Computed values

[r²SCAN] Cr2AlB2 MAB phase(010) surface: E_vac − E_F = 4.04 eV
[r²SCAN] Ir3Ge7(211) surface [Im-3m]: E_vac − E_F = 4.71 eV
[r²SCAN] Cr2Ir(100) surface [Fd-3m], spin polarization neglected: E_vac − E_F = 4.00 eV
[r²SCAN] WRu3(111) surface [Pm-3m]: E_vac − E_F = 4.83 eV
[r²SCAN+rVV10] ZrCuSiAs(103) surface [P4/nmm]: E_vac − E_F = 4.31 eV
[r²SCAN] ZrNbAl6 [P4/mmm], (112) surface: E_vac − E_F = 3.95 eV
[r²SCAN+rVV10] NdFeRu [Imma], (101) surface: E_vac − E_F = 2.80 eV
[r²SCAN] rubidium manganate(VI) [Pnma], (001) slab: E_vac − E_F = 3.48 eV
[r²SCAN] La2Pd3Au4(101) surface [Fmmm]: E_vac − E_F = 3.61 eV
[r²SCAN+D4] TaMoS4 [Pm], (010) surface: E_vac − E_F = 5.16 eV
[r²SCAN] Nb3Ge2(100) surface [P4/mbm]: E_vac − E_F = 3.88 eV
[r²SCAN+rVV10] Y6GaTe3S2 [C2/m], (131) surface: E_vac − E_F = 3.11 eV